Computed values

[r²SCAN] GaAs (P3m1), Ge substituting for Ga, 1 in 18 (remark: doubtful: it includes the strain energy of another functional's geometry): substitution energy = 1.52 eV
[GGA-PBEsol] Cu3Al2 (C2/m, No. 12): formation energy = -0.19 eV/atom [experimental value: Cu3Al2 (phase not stated): formation enthalpy -26.2 kcal/mol (298 K)]
[GGA-PBEsol] CsRbO2 (Imm2), (100) surface, 10.5 Å film: electron affinity = 1.04 eV
[GGA-PBE] ordered Hf0.5Zr0.5WO4 (C222, No. 21): formation energy = -2.48 eV/atom
[rev-vdW-DF2] GaBP2 (R3m, No. 160), neutral point defect P(Ga), 28-atom cell: calculated widest gap near the Fermi level = 0.463 eV, calculated gap between filled and empty levels = 0.354 eV
[PBE+D3(BJ)] Se (P3_121, No. 152), point defect Bi(Se), 1 in 27: substitution energy = -0.04 eV
[GGA-PBEsol] Lu4Ag2LiCuS8 (Cm, No. 8): volume = 20.4 Å³/atom
[r2SCAN+D3(BJ)] In5GaSe4S2 (Cm, No. 8): calculated band gap = 0.95 eV
[GGA-PBEsol] Ba2HfZrS6 (P21/c): calculated band gap = 1.00 eV
[DFT-LDA] WCrSi4 (Cmmm, No. 65): density of states within about 0.2 eV of the Fermi level = 0.114 states/eV per atom, shear modulus (Hill average) = 186.9 GPa, Young's modulus (Hill average) = 438.6 GPa, Poisson's ratio (Hill average) = 0.173, longitudinal speed of sound in a polycrystal = 7.821 km/s, transverse speed of sound in a polycrystal = 4.917 km/s
[PET-OMAD-S (machine-learned potential)] (110)-oriented TaMo surface (Pm-3m, No. 221), 18.1 Å film: surface energy = 2.89 J/m2
[GGA-PBE] KNi2S2 (I4/mmm), (101) surface, 3.7 Å film: mean distance to the nearest neighbour = 2.347 Å, distance between the film's outermost nuclei = 2.446 Å, shortest distance between two atoms = 2.127 Å
[PET-OMat-S+D3(BJ) (machine-learned potential)] ordered In0.25Ga0.75Se (Cm, No. 8): formation energy = -0.53 eV/atom
[WC] cubic perovskite CsHgF3 (Pm-3m): shear modulus (Hill average) = 17.53 GPa, Young's modulus (Hill average) = 47.74 GPa, elastic constant C11 = 96.45 GPa, elastic constant C12 = 38.07 GPa, elastic constant C44 = 12.30 GPa
[DFT-LDA] ZrO2 (Pca21), (100) surface, 7.9 Å film: electron affinity = 4.14 eV [experimental value: ZrO2 (phase not stated): electron affinity 2.5 eV]
[DFT-LDA] CdCl2 (P-4m2, No. 115), two-dimensional structure, 1 layer: formation energy = -1.13 eV/atom
[DFT-LDA] LaCo2Ge2 (I4/mmm, No. 139): density of states within about 0.2 eV of the Fermi level = 0.956 states/eV per atom
[GGA-PBEsol] PtSe2 (Pa-3, No. 205): density = 10.13 g/cm³, mean distance to the nearest neighbour = 2.532 Å, lattice constant a = 6.140 Å, mean distance from Pt to its 6 nearest neighbours = 2.532 Å [experimental value: PtSe2 (P-3m1): density 9.53 g/cm³]
[PBE+D3(BJ)] (10-10)-oriented LiAg surface (R-3m, No. 166), 6.8 Å film (remark: doubtful: it includes the strain energy of another functional's geometry): surface energy = 1.01 J/m2
[PBE+D3(BJ)] MoVS3Te (Pm, No. 6): volume = 18.6 Å³/atom
[PBE+D3(BJ)] ordered In0.5Ga0.5S0.5Se0.5 (R3m, No. 160), two-dimensional structure, 3 layers: cleavage energy = 0.30 J/m2
[PBE0@PBE] ZrSi3O8 (P2/m, No. 10): calculated band gap = 4.00 eV
[PET-OMat-S+D3(BJ) (machine-learned potential)] In3Al3Sb2PAs3 (P31m, No. 157): shear modulus (Hill average) = 27.82 GPa, Young's modulus (Hill average) = 72.04 GPa, highest zone-centre vibration of the computed cell = 401.1 cm⁻¹, energy of mixing from InAlPAs and InAlSbAs in the P3m1 structure = -12.20 meV/atom, Poisson's ratio (Hill average) = 0.295, Vickers hardness (empirical estimate) = 4.201 GPa
[GGA-PBE] MgCdZnO3 (P3m1), neutral Cd-on-Mg antisite, 24-atom cell, from the pure elements: formation energy = 3.92 eV